At the transition-state theory on r2SCAN+rVV10 level, one Ar atom in amorphous HfAl2O5 (remark: not checked against measurements; a learned potential made the glass; uncertain by an order of magnitude or more; a real film may be far more permeable; in some cells the top is approximate, as no saddle converged, or one of the path's saddles is unconfirmed, so the barrier may be too low, or a lower path may be missing) shows a log10 of the permeability coefficient in mol/(m·s·Pa) at infinite dilution and 25 °C, median over 5 simulation cells of -103.4, a log10 of the permeability coefficient in mol/(m·s·Pa) at infinite dilution and 200 °C, median over 5 simulation cells of -70.5 and a log10 of the permeability coefficient in mol/(m·s·Pa) at infinite dilution and 400 °C, median over 5 simulation cells of -53.8. According to DFT (r2SCAN), scandium diffusion by exchange with a vacancy in hexagonal NbN [P-6m2, hexagonal] (on the Nb sublattice, in a pair with one Nb vacancy) (remark: this method missed its lab check) has an E_a for diffusion at constant c_v of 2.51 eV. At the hybrid DFT (HSE06) level, a pair made of titanium at the magnesium position and lithium at the magnesium position in cubic MgO [Fm-3m, cubic] (charge 0, spin 1/2, about Cs symmetry, nucleus: O with 1 Ti at 2.09 Å and 5 Mg at 2.12 to 2.13 Å, 2.09 Å from the atom with the most spin, mean of 2 alike) shows a ¹⁷O Fermi contact term of 0.90 MHz, a ¹⁷O dipolar hyperfine coupling T (A∥ = a_iso + 2T) of -3.95 MHz, a ¹⁷O quadrupole coupling constant of 0.81 MHz, an EFG asymmetry (V_xx − V_yy)/V_zz of 0.70, a local spin population from Voronoi analysis of 0.027 electrons and a p contribution to the site's PAW-sphere spin magnetisation of 0.009 electrons. According to PBEsol on HSE06 geometries, a pair made of tin at the silicon position and gallium at the silicon position in alpha-quartz SiO2 (charge 0, spin 1/2, about C1 symmetry, nucleus: Sn with 4 O at 1.89 to 2.00 Å, part of the defect, 2.0 Å from the atom with the most spin) has a local spin population from Voronoi analysis of -0.006 electrons.